Calculated properties

## ZrPtSi2 (Pmc21), +1% uniaxial strain along [010]
PET-OMAD-S (machine-learned potential) results
cell volume per atom: 16.3 Å^3/atom

## monoclinic GaAuCl$_4$ (C2/m, No. 12)
rev-vdW-DF2 results
calculated bandgap: 0.79 eV

## tetragonal WCuBa$_2$O$_6$ (I4/mmm, No. 139)
PBEsol results
N(E) within ~0.2 eV of E$_F$: 0.132 states/eV per atom
spin polarization around the Fermi energy: -19.10 %
maximum site-projected spin moment: 0.549 μB

## monoclinic Ge$_3$C (Cm, No. 8)
PET-OMat-S (machine-learned potential) results
bulk modulus K: 85 GPa